With WC, we obtain for La8Sb3As2S3 (C2/m) a calculated bandgap energy of 0.00 eV.
Calculations on Co1 Hf6 Se2 (P31m, trigonal) with PBEsol+DMFT yield a highest long-lived on-site d-electron moment in the paramagnetic (PM) phase of 0.083 Bohr magnetons and a largest instantaneous d-shell moment m_inst of 1.442 Bohr magnetons.